Simulation summary

Formula & Symmetry & Theory & Magnetization M [μB/atom] \\
\hline
Na2SrAl2SiO4(PO4)2 & I41/acd & r2SCAN meta-GGA & 0.00 \\